Simulation summary

Q: What does HSE give for interstitial Pt in AlSb (F-43m) (remark: this charge state isn't settled)?
A: The nearest-neighbour distance d_NN of Pt (neighbour: Al), charge +1 is 2.55 Å.

Q: What does HSE give for the Pt interstitial in Al4Sb3As (P-43m) (an ordered alloy)?
A: The nearest-neighbour distance d_NN of Pt (neighbour: Al), charge +1 is 2.49 Å.